DFT results

Compound & Symmetry & System & Method & Calculated band gap [eV] \\
\hline
NbP2 & C2/m & +3% biaxial strain in the (001) plane, other dimensions held & WC & 0.00 \\
orthorhombic carbon dioxide (CO$_2$) & Pbcn, no. 60 & - & evGW0@PBEsol & 10.86 \\
triclinic LiB$_3$S$_5$ & P1, no. 1 & - & r²SCAN50 & 5.96 \\
monoclinic SnTeS$_4$ & P2/m, no. 10 & - & HSE06+D3 & 1.33 \\